When Ca2FeO4 (space group Cmce) is calculated with r²SCAN, the mean Li half-cell voltage on discharge to 1.5 V is 1.97 V, the gravimetric Li capacity (1.5 V lower cut-off) is 335 mAh/g, the ΔV/V_0 after Li uptake to a lower cutoff of 1.5 V is 32 % and the proportion of total capacity available from complete Fe reduction is 100 %.
We ran r²SCAN on AlSnF7 (space group P3_121) and found that its mean Li half-cell voltage on discharge to 1.5 V is 3.13 V, its gravimetric Li capacity (1.5 V lower cut-off) is 385 mAh/g and its ΔV/V_0 after Li uptake to a lower cutoff of 1.5 V is 20 %.
We ran r2SCAN+rVV10 on Sn2PO4 (space group P-3) and found that its mean Li half-cell voltage on discharge to 1.5 V is 2.59 V, its gravimetric Li capacity (1.5 V lower cut-off) is 242 mAh/g, its ΔV/V_0 after Li uptake to a lower cutoff of 1.5 V is 1 % and its proportion of total capacity available from complete Sn reduction is 100 %.
We ran r²SCAN on Fe2(P2O7)Cl2 (space group C2) and found that its mean Li half-cell voltage on discharge to 1.5 V is 2.71 V, its gravimetric Li capacity (1.5 V lower cut-off) is 545 mAh/g, its ΔV/V_0 after Li uptake to a lower cutoff of 1.5 V is -1 % and its proportion of total capacity available from complete Fe reduction is 83 %.
We ran r2SCAN+U on Co3(AsO4)2 (space group R-3m) and found that its mean Li half-cell voltage on discharge to 1.5 V is 2.65 V, its gravimetric Li capacity (1.5 V lower cut-off) is 354 mAh/g, its ΔV/V_0 after Li uptake to a lower cutoff of 1.5 V is 41 % and its proportion of total capacity available from complete Co reduction is 100 %.
When iron phosphate (space group C222_1) is calculated with r2SCAN+U, the mean Li half-cell voltage on discharge to 1.5 V is 2.70 V, the gravimetric Li capacity (1.5 V lower cut-off) is 533 mAh/g, the ΔV/V_0 after Li uptake to a lower cutoff of 1.5 V is -5 % and the proportion of total capacity available from complete Fe reduction is 100 %.
When Co2As2O7 (space group P3) is calculated with r2SCAN+U, the mean Li half-cell voltage on discharge to 1.5 V is 2.75 V, the gravimetric Li capacity (1.5 V lower cut-off) is 371 mAh/g, the ΔV/V_0 after Li uptake to a lower cutoff of 1.5 V is 13 % and the proportion of total capacity available from complete Co reduction is 76 %.
When MnAlF7 (space group C2) is calculated with r2SCAN+U, the mean Li half-cell voltage on discharge to 1.5 V is 3.38 V, the gravimetric Li capacity (1.5 V lower cut-off) is 499 mAh/g and the ΔV/V_0 after Li uptake to a lower cutoff of 1.5 V is 30 %.
We ran r²SCAN on PbBeF6 (space group P-1) and found that its mean Li half-cell voltage on discharge to 1.5 V is 3.80 V, its gravimetric Li capacity (1.5 V lower cut-off) is 325 mAh/g and its ΔV/V_0 after Li uptake to a lower cutoff of 1.5 V is 31 %.
When LiMnF4 (space group C2/m) is calculated with r2SCAN+U, the mean Li half-cell voltage on discharge to 1.5 V is 2.59 V, the gravimetric Li capacity (1.5 V lower cut-off) is 583 mAh/g and the ΔV/V_0 after Li uptake to a lower cutoff of 1.5 V is 21 %.
We ran r2SCAN+U on FeB3O6 (space group P6_3/mmc) and found that its mean Li half-cell voltage on discharge to 1.5 V is 2.50 V, its gravimetric Li capacity (1.5 V lower cut-off) is 436 mAh/g, its ΔV/V_0 after Li uptake to a lower cutoff of 1.5 V is -23 % and its proportion of total capacity available from complete Fe reduction is 100 %.
When Al3Sn2F17 (space group Cm) is calculated with r²SCAN, the mean Li half-cell voltage on discharge to 1.5 V is 3.15 V, the gravimetric Li capacity (1.5 V lower cut-off) is 334 mAh/g and the ΔV/V_0 after Li uptake to a lower cutoff of 1.5 V is 17 %.
We ran r2SCAN+rVV10 on CaBi2O4 (space group C2/m) and found that its mean Li half-cell voltage on discharge to 1.5 V is 1.86 V, its gravimetric Li capacity (1.5 V lower cut-off) is 308 mAh/g, its ΔV/V_0 after Li uptake to a lower cutoff of 1.5 V is 43 % and its proportion of total capacity available from complete Bi reduction is 100 %.
When CaCoTeO5 (space group C2/c) is calculated with r2SCAN+U, the mean Li half-cell voltage on discharge to 1.5 V is 1.95 V, the gravimetric Li capacity (1.5 V lower cut-off) is 874 mAh/g and the ΔV/V_0 after Li uptake to a lower cutoff of 1.5 V is 95 %.